DFT results

Calculations on InAu3O2 in R-3m with SevenNet-0 (machine-learned potential) (remark: doubtful: it relaxed to a cell whose proportions differ from the given one's by over 8%) yield an elastic constant C11 of 84.88 GPa, an elastic constant C12 of 72.07 GPa, an elastic constant C13 of 33.14 GPa, an elastic constant C33 of 35.82 GPa and an elastic constant C44 of -1.81 GPa.
With DFT-PBE, we obtain for BiPb2TaO6 in Amm2 an energy of formation of -1.7 eV per atom.